Calculated properties

Q: What does ωB97M-V/C-PCM//B3LYP-D4 give for the aqueous SiF3-OSi(OSiH3)3 + H3PO4 reaction (Si–O cleavage, SiO2 cluster model) (3 further explicit waters, etchant at 1 mol/L, associative path) (remark: this method missed its lab check)?
A: The Gibbs energy of the first intermediate relative to the separated reactants (adduct, 25 °C) is 6.0 kJ/mol.

Q: What does ωB97M-V//ωB97X-D3(BJ) give for the gas-phase protolysis RuCp2 + CH3C(O)OH → Ru(CH3C(O)O)Cp + CpH (remark: this method missed its lab check on activation energies)?
A: The activation enthalpy at 298 K (from separated reactants, singlet path) is 201.8 kJ/mol.

Q: What does ωB97M-V//ωB97X-D3(BJ) give for the entrance-channel complex of the gas-phase RhCl(PF3)2 + SiH(CH3)3 → RhH(PF3)2 + SiCl(CH3)3 exchange reaction (singlet) (remark: not checked against measurements)?
A: The enthalpy at 298 K relative to the separated reactants is -102.3 kJ/mol.

Q: What does ωB97M-V/SMD//B3LYP-D4 with 12 explicit outer waters and a learned potential's vibrations give for the aqueous conversion of [Bi(C2H8N2)2(H2O)4]³⁺ (dodecahedral, singlet, ligand bound by 4 amine N) to [Bi(C2H8N2)2(H2O)2]³⁺ (octahedral, singlet, ligand bound by 4 amine N) (balanced by liquid water; ligand, in any protonation state: ethylenediamine) (remark: not checked against measurements; unsure by about 10 kJ/mol)?
A: The standard Gibbs energy change at 25 °C is 10.0 kJ/mol.

Task: estimate the HSE06 on r2SCAN+rVV10 geometries result for tetragonal (P42/nmc) HfO2 with Sc on 9.38% of the cation sites and V on 9.38% of the cation sites (stress-free, one quasi-random Hf26Sc3V3O64 cell) (remark: not checked against measurements; the tetragonal cell is distorted, and is tetragonal only on average).
Answer: highest filled level relative to the polar Pca21 phase's (aligned at the anions) -0.07 eV and lowest empty level relative to the polar Pca21 phase's (aligned at the anions) 0.53 eV

Q: What does ωB97X-D3(BJ) give for the gas-phase ligand exchange ReCl5 + SiH2I2 → ReCl4I + SiH2ClI?
A: The Re-Cl distance (reacting bond in the first reactant) is 2.29 Å, the Re-Cl Mayer bond order (reacting bond in the first reactant) is 1.04, the Hirshfeld charge on the Re in the first reactant is 0.46 e, the Si-I distance (reacting bond in the second reactant) is 2.41 Å, the Si-I Mayer bond order (reacting bond in the second reactant) is 1.18 and the Hirshfeld charge on the Si in the second reactant is 0.24 e.

Task: estimate the r2SCAN on HSE06 geometries result for Mg on Si's site next to Mg on Si's site in 4H-SiC (P63mc) (4H polytype, charge +1, spin 5/2, on the hexagonal site of Si and the quasi-cubic site of Si, about Cs symmetry, nucleus: C with 3 Si at 1.84 to 1.85 Å and 1 Mg at 2.11 Å, 3.26 Å from the atom with the most spin) (remark: in a test radical the isotropic part was over 25% off the all-electron value).
Answer: isotropic ¹³C hyperfine coupling a 9.65 MHz and axial ¹³C hyperfine coupling b (A∥ = a + 2b) 5.20 MHz

Task: estimate the rev-vdW-DF2//r2SCAN+rVV10 result for the reaction La* + 3 Cl* + HCOOH(g) → La vacancy + LaCl2(HCOO)(g) + HCl(g) at a top La atom (originally bonded to 8 Cl) on LaCl3 (10-10) surface (1.96 nm² cell) (remark: r2SCAN+rVV10 missed its lab check on which materials etch).
Answer: overall reaction energy per atom removed 4.27 eV

Q: What does r2SCAN+rVV10 give for polar orthorhombic ZrO2 (space group Pca2₁) (clamped to the polar phase's (011) plane at +1% biaxial strain, in its own lowest orientation)?
A: The effective coordination number of Zr is 6.7, the mean bond length of Zr is 2.151 Å, the effective coordination number of O is 3.4 and the mean bond length of O is 2.150 Å.

Task: estimate the r2SCAN on HSE06 geometries result for Mg on the Ge site in α-quartz GeO2 (P3121) (charge +1, spin 3/2, about C2 symmetry) (remark: a lower, rearranged state exists; the ground state is unsure).
Answer: net spin on all the Ge atoms -0.05 electrons, net spin on all the Mg atoms -0.01 electrons and net spin on all the O atoms 3.07 electrons

Q: What does hybrid DFT (HSE06) give for an oxygen divacancy (V_{O}–V_{O}) in ZrSiO4 (I41/amd) (charge +1, spin 1/2, about C2v symmetry, nucleus: Si with 2 O at 1.65 Å, with the most spin) (remark: the isotropic part lacks core polarization)?
A: The isotropic ²⁹Si hyperfine coupling a is 66.3 MHz and the axial ²⁹Si hyperfine coupling b (A∥ = a + 2b) is -33.3 MHz.

Task: estimate the r2SCAN molecular dynamics result for one impact of a neutral 25 eV Cl atom on Si(100)-2×1 fully covered by Br-Si-Si-Br dimers (incident along the normal, on a line that passes 0.93 Å from Br 2.1 Å above the top and 0.70 Å from Si at the top, slab at 0 K, depths below the host's highest atom, negative above it) (remark: one trajectory, not a mean).
Answer: kinetic energy of the projectile (at 0.8 fs) 25.30 eV, kinetic energy of the projectile (at 6.1 fs) 25.35 eV, kinetic energy of the projectile (at 11.5 fs) 25.36 eV, kinetic energy of the projectile (at 16.9 fs) 24.25 eV, kinetic energy of the projectile (at 22.7 fs) 16.25 eV and kinetic energy of the projectile (at 25.8 fs) 10.86 eV

Q: What does DD-PBE0 on HSE06 geometries give for vanadium on the Hf site in baddeleyite-type HfO2 (charge +2, spin 1/2, about C1 symmetry, nucleus: V with 6 O at 1.73 to 2.25 Å, part of the defect, 2.85 Å from the atom with the most spin) (remark: not checked against measurements; a lower, rearranged state exists)?
A: The quadrupole coupling eQVzz/h of ⁵¹V is -3.08 MHz.

Q: What does DFT (r2SCAN) give for Mo on the Ti site in rutile TiO2 (charge +2)?
A: The Bader charge of O (mean over 3 atoms 3.6 Å from the defect's centre) is -1.16 e, the Bader charge of Ti (one atom 3.6 Å from the defect's centre) is 2.33 e and the Bader charge of O (mean over 2 atoms 4.6 Å from the defect's centre) is -1.14 e.

Task: estimate the DFT (r2SCAN) result for an O atom (bonded to 4 In; to 3 In without the defect; 3.98 Å from the defect) at an O vacancy with one H 3.6 Å away (charge -1; as H on metal; the missing O was bonded to 3 In and 1 Zn; the metals nearest to the vacant site are In at 1.7 Å, In at 2.0 Å, In at 2.3 Å, In at 3.5 Å and In at 3.9 Å) in a-InGaZnO (In:Ga:Zn = 10:1:1) (remark: such values missed their lab check; a learned potential made the glass; it may ionize in a larger cell; metals trap two of the electrons, and in HSE06 such forms are almost never as stable as charge +1).
Answer: quadrupole coupling C_Q of ¹⁷O 2.31 MHz and field-gradient asymmetry η 0.63

Q: What does rev-vdW-DF2 give for SiCl3N(C(CH3)(NCH3))(CH3) adsorbed on Ni/Si-terminated NiSi(010) (axes b < a < c) (remark: a lower, chelated state may have been missed)?
A: The zero-point energy change on adsorption is -0.01 eV, the net Bader charge on the adsorbate is -1.29 e, the work function change on adsorption (one adsorbate per 1.73 nm²) is -0.47 eV and the highest harmonic wavenumber of the adsorbate is 3033 cm-1.

Task: estimate the DFT-PBEsol result for Zn4 cluster on Al(111) (lowest form found, unreacted with the surface) (remark: the same calculation in r2SCAN+rVV10 missed its lab check).
Answer: binding energy per atom against isolated adatoms (positive if bound) 0.33 eV, energy to detach one atom as an isolated adatom 0.52 eV, energy per atom relative to the bulk metal 0.30 eV, binding energy per atom against free atoms (positive if bound) 1.29 eV and energy to split into adsorbed clusters of 2 and 2 atoms 0.69 eV

Task: estimate the rev-vdW-DF2 on r2SCAN+rVV10 geometries result for the reaction Si-O + HBr → Si-Br + H-O of one molecule with one Si-O bond in silicon oxycarbide (amorphous, 9 at% C, 0 at% H, model formula Si42C10O64) (at one 1.65 Å bond picked for a low transition state, with the attacked Si bonded to 3 O and 1 C, and the leaving O to 2 Si at an angle of 92° to the bond) (remark: the same calculation in r2SCAN+rVV10 missed its lab check on reaction energies; the glass is a bond-switching model).
Answer: reaction energy (from the free gas and the empty glass, negative if favourable) -0.26 eV

Q: What does r2SCAN+rVV10 give for a single platinum atom on the (110) face of silver (remark: this method missed its lab check on metal adatoms; one such structure, met by chance)?
A: The adsorption energy from the free atom, once it has entered or rearranged the surface is -5.539 eV.

Task: estimate the r2SCAN+rVV10 result for the reaction Zn(C2H5)2(g) → ZnC2H5* + C2H5* (dissociative adsorption; ZnC2H5 goes to the Sb atom and C2H5 to the Al atom) at two bonded surface atoms (bare Al and bare Sb) on bare AlSb(110) (1.61 nm² cell).
Answer: length of the new Zn-Sb bond in the product 2.52 Å and length of the new C-Al bond in the product 1.97 Å

Task: estimate the DFT-PBEsol result for in-plane Ti diffusion along the coincidence interface between Cu(111) and Si-terminated 3C-SiC(111) (matched at 13:9 surface cells, rotated by 13.9°, SiC strained by -1.4% and -1.4%) (remark: the same calculation in r2SCAN missed its lab check; an idealized interface).
Answer: segregation energy from its most stable site in bulk Cu (negative if bound) -0.90 eV

Q: What does optB86b-vdW on r2SCAN geometries give for Zr on the W site in tungsten carbide W2C (P-31m) (rich limits set by the pure elements or spontaneous vacancies, ignoring other compounds) (remark: not checked against measurements)?
A: The solution energy (W-rich, Zr from bulk Zr) is -1.30 eV and the solution energy (C-rich, Zr from bulk Zr) is -1.38 eV.

Q: What does ωB97M-V/SMD//B3LYP-D4 give for the aqueous cleavage of the Si-O bond of SiF3-OH by water (helped by H3PO4) (3 further explicit waters, etchant at 1 mol/L, associative path) (remark: this method missed its lab check; in ωB97M-V/SMD it lies below a neighboring minimum, so is no barrier from that side; a structure keeps a stray imaginary mode)?
A: The Gibbs energy of the third transition state relative to the separated reactants (H transfer, 25 °C) is 15.4 kJ/mol.

Task: estimate the B2GP-PLYP-D3(BJ)//ωB97X-D3(BJ) result for the gas-phase dissociative ionization e⁻ + LaCl3(PMe3) → LaCl3⁺ + PMe3 + 2 e⁻ (remark: not checked against measurements).
Answer: thermochemical threshold energy at 0 K 11.55 eV